r²SCAN gives the (001) surface plane of Sc2 Si4 V3 in P21/c a surface energy of 2.29 J/m2.